Simulation summary

Substitutional W on the Ti site (W_Ti) in rutile TiO₂ (charge +1, spin 1/2, about D2h symmetry, nucleus: W with 6 O at 1.91 to 1.98 Å, part of the defect and with the most spin) was studied in r²SCAN on HSE06 geometries (remark: transition-metal guests' couplings missed their lab check; the orbital term is left out, and may be large; the isotropic part lacks core polarization; in a test radical the isotropic part was over 25% off the all-electron value), where its dipolar hyperfine constant T(¹⁸³W) (A∥ = A_iso + 2T) equals -20.7 MHz.